First-principles data

When CoPt2Ni (space group P2/m) (-1.2% biaxial strain in the (001) plane) is calculated with PBEsol+DMFT, the long-time d-shell moment in the paramagnet (maximum over sites) is 1.586 Bohr magnetons, the maximum instantaneous local moment of a d shell is 1.884 Bohr magnetons and the quasiparticle mass renormalization is 3.413. We ran vdW-DF2 on Ru₂Pt (space group P6̄2m) and found that its average DOS within approximately ±0.2 eV of the Fermi level is 1.452 states/eV per atom. We ran r²SCAN on HfVAl₂ (space group I4/mmm) and found that its average DOS within approximately ±0.2 eV of the Fermi level is 0.516 states/eV per atom, its mean Fermi speed is 4.410 10⁵ m/s, its polarization-averaged intraband plasma energy is 4.465 eV, its intraband plasma energy for polarisation parallel to the basal plane is 4.493 eV, its unscreened plasma frequency along c is 4.408 eV and its ρ_0λ averaged over transport directions is 13.21 10⁻¹⁶ Ω m². We ran EAM (force field) on PdPtAg₂ (space group F222) and found that its atomic volume is 15 Å^3/atom.